First-principles data

Pt4ScZr (F-43m) was studied in PET-OMat-S (machine-learned potential), where its B_0 equals 192 GPa. Within GGA-PBEsol, CuAu-ordered Ga2SbAs (P-4m2) is found to have a cell volume per atom of 25.8 Å3/atom. Within LDA, Nb2Mo4IrPt (Pm) (+1.6% uniaxial strain along [010]) is found to have a longest Pt–neighbour distance in the first coordination sphere of 2.839 Å and an average lateral strain of -0.390 %. Within WC, LaLiMgP2 (Pmmm) is found to have a DOS near E_F (about ±0.2 eV) of 0.309 states/eV per atom. Within GGA-PBE, PbSSnTe (R3m) (remark: doubtful: it includes the strain energy of another functional's geometry) is found to have a formation energy from the elements of -0.29 eV atom⁻¹. HfN4Ti7 (Imm2) was studied in PET-OMAD-S (machine-learned potential), where its cell volume per atom equals 12.4 Å3/atom. Within GGA-PBEsol, thortveitite-type scandium disilicate (+2% biaxial strain in the (001) plane, other dimensions held) (remark: doubtful) is found to have a hole effective mass (harmonic mean over directions) of 2.977 m_0. A sheet of CaCdCl4 (-3% uniaxial strain in its plane, at right angles to a shortest lattice vector) was studied in PET-OMat-S (machine-learned potential) (remark: without LO-TO splitting), where its highest optical phonon frequency at Γ equals 264 cm-1.